Simulation summary

Q: What does r2SCAN give for the Cl<sub>C</sub>–C<sub>Si</sub> pair in 4H-carborundum (4H polytype, charge state +1, point group Cs)?
A: The average distance between the defect C atom and 3 neighboring C atoms is 1.613 angstrom and the net integrated spin magnetization is 0 Bohr magnetons.